DFT results

second TS of F⁻-induced Zr–O bond scission in aqueous Zr(OH)$_{3}$-OZr(OH)$_{3}$ (a molecular model of ZrO$_{2}$), 4 further explicit waters, etchant at 1 mol/L, a path on which the metal first binds the new group; at this point: Zr-O breaks by B3LYP-D4/C-PCM => r(Zr–O_leaving) 2.972 Å, modulus of the imaginary frequency ω$_{i}$ 58 1/cm